Simulation summary

Calculations on Sr16Co7Nb8SbO48 (space group C2/m, monoclinic) with r2SCAN+U yield a mean atomic volume of 12.5 Å³/atom. Calculations on WSeS (space group P-3m1, trigonal) with optB86b-vdW yield a mean atomic volume of 19.3 Å³/atom. Calculations on Mg2SnSiAs4 (space group I-4, tetragonal) with r2SCAN+rVV10 yield a volumetric mass density of 4.08 g/cc, an energy relative to competing phases of 3 meV/atom and an atomization energy per atom of 3.42 eV/atom. Calculations on LiCu8Al27As18Se18 (space group P-4m2) with r2SCANh yield a mean atomic volume of 22.2 Å³/atom. Calculations on CsAuSnS3 (space group C2/m, monoclinic) with r2SCAN+rVV10 yield a mean atomic volume of 30.2 Å³/atom. With HSE06+TS (on r2SCAN+rVV10's structures), we obtain for CrSiSe3 (space group R-3, rhombohedral) (scheme: MBD-FI, parts: layers) a HSE06+TS exfoliation energy of 21.8 meV Å⁻². Calculations on U2O5 (space group C2/c) with r2SCAN yield a surface oxygen vacancy formation energy of 4.05 eV. Calculations on CuHg2BSe4 (space group I-4, tetragonal) with r2SCAN yield a volumetric mass density of 7.33 g/cc, an energy relative to competing phases of 39 meV/atom and an atomization energy per atom of 2.84 eV/atom. Calculations on the (111) surface of WGa15Ge4Sb8Te4 (space group Cm) with r2SCAN+rVV10 yield a γ_surf of 0.70 J m-2. With r2SCAN+rVV10, we obtain for Sc2SbI2 (space group R-3m) a mean atomic volume of 30.3 Å³/atom. With r2SCAN, we obtain for Y2Ni12P7 (space group P-6, hexagonal) a volumetric mass density of 7.12 g/cc, an energy relative to competing phases of -9 meV/atom, an atomization energy per atom of 4.99 eV/atom and a N(EF) of 0.47 per eV per atom. Calculations on Ta3C2 (space group R-3m) with r2SCAN yield a rigidity modulus of 178 GPa and a Young's modulus E of 444 GPa.